Computed values

| Crystal | Symmetry | Case | Method | Remark | Principal ¹⁷O hyperfine value (smallest in size) [MHz] | Principal ¹⁷O hyperfine value (middle in size) [MHz] | Principal ¹⁷O hyperfine value (largest in size) [MHz] | Core-polarization part of the isotropic ¹⁷O hyperfine coupling [MHz] |
|---|---|---|---|---|---|---|---|---|
| m-ZrO2 | - | Hf_Zr-O_i pair, charge -1, spin 1/2, about C1 symmetry, nucleus: O with 1 O at 2.04 Å, 1 Hf at 2.08 Å and 2 Zr at 2.15 to 2.21 Å, 2.04 Å from the atom with the most spin | HSE06 | this charge is never the stable one | 8.99 | 9.83 | -183 | 55.8 |
| alpha-Al2O3 | R-3c, rhombohedral | Ga_Al-Cu_i pair, charge +2, spin 1/2, about C1 symmetry, nucleus: O with 4 Al at 1.90 to 2.10 Å and 1 Cu at 2.00 Å, 2.0 Å from the atom with the most spin | HSE06 | - | -8.35 | -8.44 | -34.1 | 6.19 |
| m-HfO2 | - | N_O-Sc_Hf pair, charge +1, spin 1/2, on the O site with 3 Hf at a mean 2.08 Å, about C1 symmetry, nucleus: O with 3 Hf at 2.05 to 2.11 Å, 2.72 Å from the atom with the most spin | HSE06 | - | -4.32 | -4.41 | -18.8 | 3.78 |
| α-quartz SiO2 | P3221, trigonal | C_O-K_i pair, charge 0, spin 1/2, about C1 symmetry, nucleus: O with 2 Si at 1.61 to 1.62 Å, 2.78 Å from the atom with the most spin | HSE06 | - | 1.25 | 1.30 | -14.2 | 4.07 |
| B1 MgO | - | B_Mg-B_Mg pair, charge -1, spin 1/2, about C2v symmetry, nucleus: O with 1 B at 1.44 Å and 4 Mg at 1.97 to 2.23 Å, 1.44 Å from the atom with the most spin, mean of 2 alike | HSE06 | - | 3.84 | 4.68 | -17.6 | 4.70 |
| β-Ga2O3 | C2/m, monoclinic | Cl_O-Fe_Ga pair, charge +1, spin 5/2, on the O site with 3 Ga at a mean 1.91 Å and the Ga site with 6 O at a mean 2.00 Å, about C1 symmetry, nucleus: O with 3 Ga at 1.88 to 2.09 Å and 1 Fe at 2.06 Å, 2.06 Å from the atom with the most spin | HSE06 | - | -7.16 | -7.34 | -16.4 | 2.42 |
| ordered Hf0.5Zr0.5O2 | Pc, monoclinic | Si_Hf-W_Hf pair, polar orthorhombic phase, Hf and Zr in alternate (001) planes, charge +1, spin 1/2, about C1 symmetry, nucleus: O with 1 W at 2.04 Å, 2 Zr at 2.17 to 2.26 Å and 1 Hf at 2.30 Å, 2.04 Å from the atom with the most spin | HSE06 | - | 5.30 | 6.38 | -10.6 | 2.55 |